Calculated properties

At the r²SCAN level, Cu2InGaO4 (space group C2/m) (at 7.5 GPa) shows a mean electron effective mass of 0.49 electron masses.

At the optB88-vdW level, ordered W0.25Mo0.75Se2 (space group Imm2) (remark: doubtful) shows a mean electron effective mass of 0.52 electron masses.